Ca2Mn(BO3)2 in C2/m, no. 12 | r2SCAN+U (remark: has imaginary modes) | most negative phonon frequency: -39 cm⁻¹ | maximum phonon wavenumber: 1415 cm⁻¹ | highest LO phonon frequency at Γ: 1415 cm⁻¹
Ba3NdRu2O9 in P63/mmc, no. 194 | DFT (r2SCAN) (remark: has imaginary modes) | most negative phonon frequency: -40 cm⁻¹ | maximum phonon wavenumber: 793 cm⁻¹
jarlite-type Na2Sr7Al6F34 | DFT (r2SCAN) (remark: has imaginary modes) | most negative phonon frequency: -24 cm⁻¹ | maximum phonon wavenumber: 715 cm⁻¹ | highest LO phonon frequency at Γ: 715 cm⁻¹
KNaSO4 in P3m1, no. 156 | DFT (r2SCAN) (remark: has imaginary modes) | most negative phonon frequency: -111 cm⁻¹ | maximum phonon wavenumber: 1251 cm⁻¹ | highest LO phonon frequency at Γ: 1251 cm⁻¹
Ba2CaSnS4 in P2/m | r2SCAN+rVV10 (remark: has imaginary modes) | most negative phonon frequency: -68 cm⁻¹ | maximum phonon wavenumber: 282 cm⁻¹ | highest LO phonon frequency at Γ: 282 cm⁻¹
SrPr2Sc2O7 in I4/mmm, no. 139 | DFT (r2SCAN) (remark: has imaginary modes) | most negative phonon frequency: -166 cm⁻¹ | maximum phonon wavenumber: 790 cm⁻¹ | highest LO phonon frequency at Γ: 734 cm⁻¹
Cs3CeF6 in Fm-3m, no. 225 | r2SCAN+U (remark: has imaginary modes) | most negative phonon frequency: -93 cm⁻¹ | maximum phonon wavenumber: 472 cm⁻¹
BaMn(CO3)2 in R-3 | r2SCAN+U (remark: has imaginary modes) | most negative phonon frequency: -52 cm⁻¹ | maximum phonon wavenumber: 1544 cm⁻¹ | highest LO phonon frequency at Γ: 1544 cm⁻¹
La3CoAl2O9 in P-3m1 | r2SCAN+U (remark: has imaginary modes) | most negative phonon frequency: -119 cm⁻¹ | maximum phonon wavenumber: 797 cm⁻¹ | highest LO phonon frequency at Γ: 795 cm⁻¹
AgZnF3 in Pm-3m, no. 221 | DFT (r2SCAN) (remark: has imaginary modes) | most negative phonon frequency: -135 cm⁻¹ | maximum phonon wavenumber: 571 cm⁻¹ | highest LO phonon frequency at Γ: 528 cm⁻¹
Nd2AuP2O in C2/m, no. 12 | DFT (r2SCAN) (remark: has imaginary modes) | most negative phonon frequency: -15 cm⁻¹
MgCoMn3O8 in C2/m, no. 12 | r2SCAN+U (remark: has imaginary modes) | most negative phonon frequency: -155 cm⁻¹ | maximum phonon wavenumber: 675 cm⁻¹ | highest LO phonon frequency at Γ: 656 cm⁻¹
magnesium selenide in R-3m, no. 166 | r2SCAN+rVV10 (remark: has imaginary modes) | most negative phonon frequency: -15 cm⁻¹ | maximum phonon wavenumber: 365 cm⁻¹ | highest LO phonon frequency at Γ: 365 cm⁻¹
Pr3SbO7 in Cmcm, no. 63 | DFT (r2SCAN) (remark: has imaginary modes) | most negative phonon frequency: -37 cm⁻¹ | maximum phonon wavenumber: 741 cm⁻¹
TiSnF6 in Fm-3m | DFT (r2SCAN) (remark: has imaginary modes) | most negative phonon frequency: -102 cm⁻¹ | maximum phonon wavenumber: 667 cm⁻¹ | highest LO phonon frequency at Γ: 662 cm⁻¹
FeGa2VO6 in C2/c | r2SCAN+U (remark: has imaginary modes) | most negative phonon frequency: -159 cm⁻¹ | maximum phonon wavenumber: 810 cm⁻¹ | highest LO phonon frequency at Γ: 810 cm⁻¹